DFT results

Crystal  System  Functional  Remark  E(+1/-1) − Ev, m-HfO₂ [eV]
Sc on Hf's site near the interface of monoclinic HfO2(001) on amorphous SiO2  1.1 Å into the monoclinic HfO2 from interface 2, at a site bonded to 7 O  DFT (r2SCAN)  one site in one model; involves a charge at which the stack's own anions bond to each other; the same calculation in HSE06 missed its lab check  0.46